Computed values

PBEsol on r²SCAN+rVV10 geometries run on free-standing (011) slab of polar orthorhombic (Pca21) Hf0.5Zr0.5O2 with 12 cation layers, polar axis c, Hf and Zr in alternate planes, bare (remark: not checked against measurements; it may have no barrier to the lower form; only metastable) finished: vacuum level at the polarization's positive face minus that at its negative face = -2.69 eV
r²SCAN on r²SCAN+rVV10 geometries run on a free-standing (101) film of 6 cation layers cut from polar orthorhombic (Pmn21) HfO2, indexed on a 3.4 × 5.1 × 3.8 Å cell, with 1 H2O taken up on each face per 26 Å² cell, faces named by its polarization as cut (remark: not checked against measurements; the film left that phase as it relaxed, and what it became depends on the search; sensitive to the arrangement of H) finished: vacuum level at the polarization's positive face minus that at its negative face = -0.33 eV